Computed values

Formula & Symmetry & Theory & Result \\
\hline
yttrium ruthenium rhodium germanide (YRuRhGe$_{2}$) & I$\bar{4}$m2 & DFT (r2SCAN) & Ge 4s orbital occupancy per atom 1.3; Ge 4s-band center vs. E$_{F}$ (occupied states) -9.58 eV; Ge 4p orbital occupancy per atom 2.8; Ge 4p-band center vs. E$_{F}$ (occupied states) -3.81 eV \\
intermetallic YSn$_{3}$ & I4/mmm & DFT (r2SCAN) & hyperbolic window width 0.00 eV; mean interband ε″ (800–2500 nm) 63 \\
Bi$_{2}$SiO$_{5}$ & Pnma & r²SCAN shifted to the HSE06 gap + spin-orbit coupling & a-axis refractive index at 589 nm 2.22; refractive index n$_{b}$ at 589 nm 2.32; refractive index along the c axis at 589 nm 2.18 \\
Sr$_{6}$In$_{2}$NF & Fm$\bar{3}$m & r²SCAN+rVV10 & Sr 4d projected DOS at the Fermi level (states/eV per Sr atom) 0.28; In 5s projected DOS at the Fermi level (states/eV per In atom) 0.010; In 5p projected DOS at the Fermi level (states/eV per In atom) 0.76; N 2p projected DOS at the Fermi level (states/eV per N atom) 0.009; F 2p projected DOS at the Fermi level (states/eV per F atom) 0.003 \\
Fe2Mo3O12 & P-1 & r²SCAN+U shifted to the HSE06 gap & index of refraction at 589 nm for light polarized 32° from the c-axis 2.13; RI at 589 nm (vibration direction 23° from b) 2.15; refractive index n at 60° from [100] (λ = 589 nm) 2.20 \\
CsK2Na3I6 & C2/m & r²SCAN+rVV10 & cell volume per atom 39.7 Å^3/atom \\
Sb2TeI & R-3m & r²SCAN+rVV10 shifted to the HSE06 gap & ordinary index n$_{o}$ at 589 nm (E ⊥ c) 4.48; refractive index along the c axis at 589 nm 3.97 \\
intermetallic LaYNiPt & Amm2 & DFT (r2SCAN) & bulk modulus B$_{0}$ 82 GPa \\